{"formula": "MgLu₂Al", "sg": "Fm3̄m", "xc": "MACE-MPA-0 (machine-learned potential)", "formation energy [eV/atom]": -0.24}
{"formula": "Y₂InGaO₆", "sg": "P6̄m2", "case": "in the unit cell of Sc₂InGaO₆", "xc": "r²SCAN", "remark": "doubtful", "hole mass (harmonic mean over directions) [m_e]": 1.309}
{"formula": "W2SSe2Te", "sg": "P3m1", "case": "P3m1 order with 5% unlike pairs", "xc": "rev-vdW-DF2", "energy relative to the P3m1 order with 0% unlike pairs [meV/atom]": 0.713}
{"formula": "Pb₃Ge₁₃", "sg": "P3m1", "case": "under 4 GPa pressure", "xc": "GGA-PBE", "change in volume [%]": -6.956}